Simulation summary

* NbAl$_{3}$ (niobium trialuminide) (I4/mmm, #139), F trapped at a vacancy of Nb, fluorine with 2 Al in its first coordination shell: r²SCAN F vibrational energy ħω (lowest of three modes, frozen host lattice) 20 meV, energy quantum of the second-highest of the three localised fluorine vibrations with the host held fixed 31 meV, highest vibrational mode energy ħω of F (host atoms fixed) 36 meV